[DFT-r2SCAN] GeNbO4(112) surface (space group #109): γ_surf = 0.56 J m⁻²
[DFT-PBEsol] LuMnCoSi2 (space group P4/nmm), (001) surface: γ_surf = 2.03 J m⁻²
[r²SCAN+rVV10] indium monoselenide(221) surface (space group #84): γ_surf = 0.50 J m⁻²
[DFT-r2SCAN] wurtzite cadmium telluride(10-10) surface: γ_surf = 0.23 J m⁻²
[DFT-r2SCAN] boron carbide(22-1) surface (space group #8) (remark: may be polar): γ_surf = 3.40 J m⁻²
[DFT-r2SCAN] PdGeO4 (space group I41md), (310) surface (remark: may be polar): γ_surf = 1.48 J m⁻²
[DFT-r2SCAN] MoMnFe(110) surface (space group #91): γ_surf = 2.59 J m⁻²
[DFT-r2SCAN] Mn2MoO5(111) surface (space group #141) (remark: perhaps lowered by a distortion): γ_surf = 0.62 J m⁻²